Relaxed structures from a DFT study of gaseous Mg(OH)(acac); name: (acetylacetonato)(hydroxo)magnesium

They can include metastable forms and fragments. An ion may have rearranged or come apart. Learned potentials proposed many of the starting structures.

The neutral form of Mg(OH)(acac) (5 C, 8 H, 1 Mg and 3 O atoms, singlet), relaxed in ωB97X-D3(BJ):
17
pbc="F F F"
Mg -0.568 1.185 -1.909
O -0.981 2.044 -3.418
H -1.345 2.772 -3.91
C -0.62 1.285 2.331
C -0.37 0.768 0.937
O -0.742 1.535 -0.013
C 0.238 -0.491 0.76
C 0.521 -1.074 -0.491
C 1.173 -2.433 -0.55
O 0.263 -0.536 -1.619
H -0.284 0.588 3.11
H -1.697 1.48 2.451
H -0.101 2.249 2.45
H 0.508 -1.053 1.654
H 2.111 -2.352 -1.121
H 1.38 -2.849 0.444
H 0.514 -3.118 -1.107

The cation of Mg(OH)(acac) (5 C, 8 H, 1 Mg and 3 O atoms, charge +1, doublet), relaxed in ωB97X-D3(BJ):
17
pbc="F F F"
Mg -0.595 1.279 -1.987
O -1.027 2.179 -3.408
H -1.266 2.678 -4.181
C -0.518 1.341 2.367
C -0.34 0.85 0.97
O -0.664 1.548 -0.001
C 0.235 -0.496 0.774
C 0.474 -1.122 -0.542
C 1.058 -2.494 -0.57
O 0.195 -0.52 -1.589
H 0.455 1.343 2.887
H -1.176 0.65 2.921
H -0.948 2.35 2.366
H 0.502 -1.07 1.666
H 2.027 -2.494 -0.043
H 0.397 -3.189 -0.025
H 1.191 -2.832 -1.605

The anion of Mg(OH)(acac) (5 C, 8 H, 1 Mg and 3 O atoms, charge -1, doublet), relaxed in ωB97X-D3(BJ):
17
pbc="F F F"
Mg -0.525 1.097 -1.902
O -0.975 2.031 -3.451
H -1.379 2.899 -3.481
C -0.637 1.316 2.283
C -0.38 0.793 0.891
O -0.773 1.62 -0.091
C 0.223 -0.464 0.687
C 0.535 -1.111 -0.525
C 1.187 -2.472 -0.535
O 0.298 -0.605 -1.745
H -0.304 0.609 3.06
H -1.716 1.517 2.434
H -0.116 2.281 2.442
H 0.485 -1.015 1.597
H 2.154 -2.44 -1.075
H 1.37 -2.852 0.483
H 0.555 -3.205 -1.073

The neutral form of Mg(acac) (5 C, 7 H, 1 Mg and 2 O atoms, doublet), relaxed in ωB97X-D3(BJ):
15
pbc="F F F"
Mg 0.567 -2.834 0.646
C 0.599 1.139 2.217
C 0.405 0.022 1.221
O 0.689 -1.149 1.639
C -0.064 0.321 -0.073
C -0.281 -0.639 -1.08
C -0.787 -0.196 -2.432
O -0.081 -1.892 -0.946
H 1.649 1.143 2.547
H -0.019 0.935 3.105
H 0.339 2.124 1.807
H -0.273 1.364 -0.31
H -1.733 -0.718 -2.645
H -0.064 -0.509 -3.201
H -0.943 0.889 -2.493

The cation of Mg(acac) (5 C, 7 H, 1 Mg and 2 O atoms, charge +1, singlet), relaxed in ωB97X-D3(BJ):
15
pbc="F F F"
Mg 0.539 -2.649 0.598
C 0.603 1.134 2.216
C 0.417 0.016 1.238
O 0.721 -1.166 1.687
C -0.057 0.278 -0.062
C -0.288 -0.653 -1.094
C -0.793 -0.198 -2.427
O -0.091 -1.934 -0.987
H 1.654 1.147 2.545
H -0.01 0.931 3.108
H 0.335 2.111 1.797
H -0.27 1.32 -0.297
H -1.738 -0.721 -2.647
H -0.071 -0.501 -3.202
H -0.951 0.886 -2.471

The anion of Mg(acac) (5 C, 7 H, 1 Mg and 2 O atoms, charge -1, singlet), relaxed in ωB97X-D3(BJ):
15
pbc="F F F"
Mg 0.619 -3.019 0.682
C 0.6 1.152 2.217
C 0.407 0.022 1.216
O 0.692 -1.134 1.625
C -0.069 0.339 -0.076
C -0.282 -0.636 -1.078
C -0.798 -0.184 -2.435
O -0.077 -1.872 -0.946
H 1.653 1.162 2.54
H -0.014 0.946 3.107
H 0.333 2.137 1.807
H -0.283 1.383 -0.312
H -1.746 -0.705 -2.645
H -0.078 -0.492 -3.209
H -0.957 0.903 -2.493
